Within DFT-PBE, Ti2CSn MAX phase in P63/mmc (+4.5% shear strain between [0001] and [1-100]) is found to have an electronic DOS in a window of about ±0.2 eV centered on the Fermi energy of 0.481 states/eV per atom, an energy difference ΔE with respect to the unstrained lattice of 8.844 meV atom⁻¹ and a tangential stress of 4.165 GPa. Within RPBE, a sheet of ZrSnSe4 (-1% biaxial strain in its plane) is found to have an electronic DOS in a window of about ±0.2 eV centered on the Fermi energy of 0.187 states/eV per atom. cubic In₂O in Pn-3m, #224 was studied in DFT-r2SCAN, where its electronic DOS in a window of about ±0.2 eV centered on the Fermi energy equals 0.422 states/eV per atom. Within DFT-PBEsol, monoclinic Pd₂Ni₂GeSi₃ in Pm, #6 (+2% biaxial strain in the (001) plane) is found to have an electronic DOS in a window of about ±0.2 eV centered on the Fermi energy of 0.276 states/eV per atom, an energy difference ΔE with respect to the unstrained lattice of 6.670 meV atom⁻¹ and a ⟨σ∥⟩ (tension positive) of 4.095 GPa.